Computed values

BaSiTeO6 in P312
functional: r2SCAN+rVV10
formation energy: -2.4 eV/atom

Tl3GeTe3 in P-1, (11-1) face
functional: r2SCAN+rVV10
surface energy: 0.3 J/m2

YSbS3 in P21/c
functional: r2SCAN+rVV10
shear modulus: 15 GPa
Young's modulus: 37 GPa

Nb2PdSn in Fm-3m
functional: r2SCAN+rVV10
volume: 18 Å³/atom

Ni8Pd3As4 in Fm-3m, interstitial Si
functional: r²SCAN
binding energy of one added Si atom: -1.69 eV
volume that one added Si atom takes up: 21.5 Å³
change of the cell's net moment with one Si atom added: 0.00 μB

Co2AlSi2 in P-3m1, dilute Ca solute
functional: r²SCAN
heat of solution of Ca: 3.00 eV
heat of solution of Ca at saturation: 4.02 eV
change of volume by one atom of Ca: 11.5 Å³

MgTi in Cmme, (001) face
functional: r²SCAN
adsorption energy of H by r2SCAN: -0.18 eV

Zr8Pd3Ag in P4/mmm
functional: r²SCAN
bulk modulus: 124 GPa

TaRu7 in P-6m2, F interstitial
functional: r²SCAN
binding energy of one added F atom: -1.43 eV
volume that one added F atom takes up: 13.3 Å³
change of the cell's net moment with one F atom added: 0.00 μB

Pd8Pb in I4/mmm
functional: r²SCAN
shear modulus: 37 GPa
Young's modulus: 104 GPa

La3CuO6 in P2/m
functional: r2SCAN+U
magnetic moment: 0.0 μB/atom

Ag8Cd4Si4SeS15 in Cm
functional: r2SCANh
magnetic moment: 0.0 μB/atom